Calculated properties

kotoite-type manganese orthoborate(011) surface, O termination above MnO, from the bulk band edges
functional: r2SCAN+U
E_vac − E_CBM: 1.9 eV

double perovskite Sr2CaIrO6(10-1) surface, O termination above O and O, from the bulk band edges
functional: DFT-r2SCAN
E_vac − E_CBM: 4.8 eV

Cu2HfTe3 (C2/m), (20-1) surface, ending in Te over Te and Hf, from the bulk band edges
functional: DFT-r2SCAN
E_vac − E_CBM: 4.3 eV

InPO4·2H2O (P21/c), (11-1) surface, ending in half a plane of H over H (out of O2H), 2 O (out of O2H), half a plane of H and 3 O, from the bulk band edges
functional: DFT-HSE06
E_vac − E_CBM: 2.8 eV

Al2Se3 (Cc), (010) surface, ending in AlSe3 over Al, from the bulk band edges
functional: DFT-r2SCAN
E_vac − E_CBM: 4.0 eV

ScSnTaO6 (P42nm), (100) surface, ending in 3 O over ScSnTa, from the bulk band edges
functional: DFT-HSE06
E_vac − E_CBM: 4.7 eV

La2Mo3O12 (P-421m), (001) surface, ending in O over Mo, from the bulk band edges
functional: DFT-HSE06
E_vac − E_CBM: 4.5 eV

monoclinic copper difluoride(100) surface (No. 14), F termination above Cu, from the bulk band edges
functional: DFT-HSE06
E_vac − E_CBM: 4.3 eV

rhombohedral AgMgF3(01-12) surface (No. 167), F termination above Mg, from the bulk band edges
functional: DFT-r2SCAN
E_vac − E_CBM: 3.6 eV

InSb2S4Cl (C2/m), (20-1) surface, ending in Cl (out of Sb2Cl) over In, from the bulk band edges
functional: r2SCAN+rVV10
E_vac − E_CBM: 4.8 eV

NaBa4Sb3O12 (Im-3m), (100) surface, ending in half a plane of Ba4O2 over O, from the bulk band edges
functional: DFT-HSE06
E_vac − E_CBM: 1.5 eV

triclinic C6H8Ag2N4O6S(100) surface (No. 2), H termination above O (out of HO), H (out of HO) and O, from the bulk band edges
functional: r2SCAN+rVV10
E_vac − E_CBM: 4.1 eV

CaMgGe2O6 (C2/c), (110) surface, ending in O over Ca, from the bulk band edges
functional: DFT-HSE06
E_vac − E_CBM: 2.8 eV

AgAlGeO4 (I-4), (110) surface, ending in O over AgAl, from the bulk band edges
functional: DFT-HSE06
E_vac − E_CBM: 4.7 eV

α-Y2TiO5(001) surface, YO termination above O, from the bulk band edges
functional: DFT-HSE06
E_vac − E_CBM: 1.3 eV

CuAu-ordered GaAs0.5P0.5(100) surface, GaAs termination above GaP, from the bulk band edges
functional: DFT-r2SCAN
E_vac − E_CBM: 3.7 eV